- AlH(CH3) adsorbed on Al-terminated RuAl(100) precovered with 1.9 dmbd per nm², 1.61 nm² cell, dmbd: 2,3-dimethylbutadiene: rev-vdW-DF2 (remark: this method missed its lab check on clean surfaces; the program warned about an electronic state) ΔE_form with Al(s) and CH4(g) as reference states -0.09 eV
- N on O's site near the interface of SiO2 on the polar faces of GaN, 1.3 Å into the amorphous SiO2 from interface 1, the Ga face, (0001), of GaN against SiO2, at a site bonded to 1 Ga + 1 Si, Fermi level at the VBM of GaN, against N2 molecules and O2 molecules: HISS (remark: one site in one model; includes a wider rearrangement of the stack; not converged with the cell's size; not checked against measurements) defect formation energy in charge state +3 0.86 eV